Calculations on Cl on S's site in free-standing monolayer WS2 (2H) under 2% biaxial tension with r2SCAN+rVV10 (remark: depends on the cell's size; a carrier spreads over the cell; not checked against measurements) yield a neutral-defect formation energy versus Cl2(g) and α-S of 1.39 eV.
With rev-vdW-DF2, we obtain for monolayer 1T-SnS2 (free-standing) containing O2_S (remark: a lower bound, as the guest's own compounds aren't counted; not checked against measurements) an E^f(q = 0) at the Sn-rich limit, O chemical potential set by gaseous O2 of -3.07 eV and an E^f(q = 0) at the S-rich limit, O chemical potential set by gaseous O2 of -2.52 eV.
With HSE06, we obtain for Ir on Mo's site in free-standing monolayer 2H-MoSe2 (remark: a hybrid suits the metal reservoir poorly; a lower bound, as the guest's own compounds aren't counted; not checked against measurements) an E_form of the neutral defect, Mo-rich, Ir reference: fcc bulk of 3.23 eV and an E_form of the neutral defect, Se-rich, Ir reference: fcc bulk of 0.92 eV.
Calculations on free-standing 2H-MoS2 monolayer with Pt at the S site with r2SCAN+rVV10 (remark: a lower bound, as the guest's own compounds aren't counted; not checked against measurements) yield an E_form of the neutral defect, Mo-rich, Pt reference: fcc bulk of 1.89 eV and an E_form of the neutral defect, S-rich, Pt reference: fcc bulk of 3.28 eV.